{"compound": "zinc-blende GaAs", "space_group": "F-43m", "system": "Be on Ga's site next to a vacancy of As, charge +1, spin 1/2, about Cs symmetry, nucleus: As with 4 Ga at 2.45 to 2.47 Å, 2.46 Å from the atom with the most spin, mean of 2 alike", "method": "PBEsol on HSE06 geometries", "remark": "this charge is never the stable one", "quadrupole coupling constant e²qQ/h of ⁷⁵As [MHz]": 30.3, "Voronoi atomic spin population ρ [electrons]": 0.036}